| crystal | system | theory | remark | result |
|---|---|---|---|---|
| amorphous SiO₂ with 4.1 Si-CH₃ groups/nm² | surface Si atom (bonded to 2 O and C, and to F of the adsorbate; 0.4 Å below the adsorbate-free surface's top heavy atom) beside reacted XeF2 (split into Xe (with no bond to the surface), CH3F (with CH3 from the slab, with no bond to the surface) and F (on Si)), coverage 0.69 per nm² | PBEsol ΔSCF on r²SCAN+rVV10 geometries | its lab check passed, but had no case like this; one small patch, and a learned potential made the glass; other products may be lower | core-level Si 2p3/2 binding energy (from the vacuum level of the adsorbate-free surface, calibrated to one measured line) 107.62 eV; core-level Si 2p3/2 binding-energy shift (relative to the substrate's own line) -0.21 eV |
| low-density amorphous InGaZnO₄ (4.75 g/cm³) | O atom (bonded to 2 In and 1 Ga; to 3 In and 1 Ga without the defect; 3.37 Å from the defect) at an O vacancy (charge 0; the missing O was bonded to 2 In, 1 Ga and 1 Zn; nearest metals Zn at 1.8 Å, Ga at 1.9 Å, In at 2.6 Å, In at 2.6 Å and Ga at 3.3 Å) | LAK on r²SCAN geometries | such values missed their lab check; a learned potential made the glass | quadrupole coupling C_Q of ¹⁷O 1.94 MHz |